{"compound": "4H-silicon carbide", "space_group": "P63mc", "system": "O_i, most favourable atomic arrangement for each defect charge", "method": "DFT-HSE06", "remark": "not checked against measurements", "formation energy relative to the unstrained crystal at -1.5% hydrostatic volume strain, charge +1, Fermi energy at the valence band edge [meV]": 220, "formation energy relative to the unstrained crystal at +1.5% hydrostatic volume strain, charge +1, Fermi energy at the valence band edge [meV]": -213, "change in defect formation energy at +2% biaxial strain in the (001) plane for charge state +1, with the Fermi level at the VBM [meV]": -406, "ΔE_form (-1% strain, uniaxial stress ∥ [100], q = +1, EF at VBM, most stable orientation) [meV]": 52, "ΔE_form (+1% strain, uniaxial stress ∥ [100], q = +1, EF at VBM, most stable orientation) [meV]": -124}